Simulation summary

Crystal	Symmetry	Case	Functional	Remark	Defect formation energy [eV]
InAl3Sb4	Amm2	neutral In vacancy, 32-atom cell, from the pure elements	PBEsol	-	2.3
TiPt3SSe7	Pm	V_Se^× defect (site 5 of 7), 24-atom supercell, referenced to the pure elements	rev-vdW-DF2	doubtful: it includes the strain energy of another functional's geometry	1.8
CuGaS2 (copper gallium sulfide)	R-3m	V_Ga^× defect, 28-atom supercell, referenced to the pure elements	MACE-MPA-0 (machine-learned potential)	-	0.9
β-InSe	P63/mmc	neutral In-on-Se antisite, 32-atom cell, In-rich	PBE+D3	doubtful: it includes the strain energy of another functional's geometry	1.5
rubidium gold selenide RbAuSe	Cmcm	V_Au^× defect, (001) biaxial strain ε = +1.5%, 24-atom cell, relative to the pure elements	PBEsol	-	1.0
TiNb2TaC4	P2/m	neutral Nb-on-Ta antisite, 32-atom cell, from the pure elements	PET-OMAD-S (machine-learned potential)	-	0.2
SiSn	Imm2	neutral Sn vacancy (site 3 of 3), 30-atom cell, Si-rich	PET-OMAD-S (machine-learned potential)	-	1.7
silver copper aluminum oxide AgCuAl2O4	P-6m2	V_Ag^× defect, 32-atom supercell, referenced to the pure elements	PBE	-	0.7
theta-alumina	-	V_O^× defect (site 2 of 3), 30-atom supercell, Al-rich conditions	PBEsol	-	1.1
Ta2TiC3	I4/mmm	neutral C vacancy (next to 5 Ta and 1 Ti), 30-atom cell, from the pure elements	PET-OMat-S (machine-learned potential)	-	0.5
ordered Mg0.25Zn0.75O	P-43m	Cu_i^× defect, 32-atom supercell, referenced to the pure elements	PBE+D3	doubtful: it includes the strain energy of another functional's geometry	3.2
In2AlGaP3As	Amm2	neutral Al-on-In antisite, 32-atom cell, from the pure elements	PBEsol	-	-0.7
niobium tungsten selenide NbW3Se8	Pmm2	V_Se^× defect (site 1 of 4), 24-atom supercell, referenced to the pure elements	rev-vdW-DF2	-	3.3
L12 PdAu3	Pm-3m	Pd_i^× defect, 32-atom supercell, Au-rich conditions	RPBE	doubtful: it includes the strain energy of another functional's geometry	5.3
ordered Sn0.125Si0.375Ge0.5	P-43m	Si_i^× defect, 32-atom supercell, referenced to the pure elements	BLYP	-	4.0
TiSTe	-	neutral Ti vacancy in a sheet, under +1% of biaxial strain in its plane, 36-atom cell, from the pure elements	MACE-MPA-0 (machine-learned potential)	-	3.8
CdHfO3	R32	neutral Cd interstitial, 30-atom cell, from the pure elements	SevenNet-l3i5 (machine-learned potential)	-	2.7
SnGeSi	P3m1	V_Si^× defect (next to 3 Ge and 1 Sn), 24-atom supercell, referenced to the pure elements	PBE	-	1.6
rhombohedral aluminum carbide	-	C_i^× defect, 28-atom supercell, C-rich conditions	r2SCAN	doubtful: it includes the strain energy of another functional's geometry	3.9
Bi2BrI5	Cm	neutral Br-on-I antisite (site 1 of 3), 24-atom cell, from the pure elements	PBE+D3(BJ)	-	-0.2
willemite-II silicon nitride	-	V_Si^× defect, 28-atom supercell, N-rich conditions	PBE	-	7.8
MgGeO3 (magnesium metagermanate)	C2/m	V_O^× defect (next to 3 Ge and 1 Mg), 30-atom supercell, referenced to the pure elements	PBEsol	-	4.3
ε-Ti2N	P42/mnm	neutral O interstitial, 24-atom cell, N-rich	PBE	-	-3.9
ordered ZnS0.75Se0.25	P3m1	V_S^× defect (site 3 of 3), 32-atom supercell, referenced to the pure elements	PBEsol	-	3.8